DFT results

Crystal & Case & Functional & Remark & Enthalpy at 298 K with respect to the infinitely separated reactants [kJ/mol] \\
\hline
the reactant complex of the gas-phase ligand exchange InCl3 + SiH(CH3)3 → InHCl2 + SiCl(CH3)3 & singlet & ωB97M-V//ωB97X-D3(BJ) & not checked against measurements & -51.7 \\
the reactant complex of the gas-phase protolysis Nb(OH)2F3 + H2O → Nb(OH)3F2 + HF & singlet & PBE0-D3(BJ)//ωB97X-D3(BJ) & not checked against measurements & -59.2 \\
the reactant complex of the gas-phase oxidative addition RhCl(PF3) + H2S → RhH(SH)Cl(PF3) & triplet & PBE0-D3(BJ)//ωB97X-D3(BJ) & not checked against measurements & -72.9 \\
reactant complex of the gas-phase abstraction Co(Me-amd)2 + OH → Co(CH3NC(CH2)NCH3)(Me-amd) + H2O & quintet; Me-amd: N,N'-dimethylacetamidinate & PBE0-D3(BJ)//ωB97X-D3(BJ) & not checked against measurements & -172.8 \\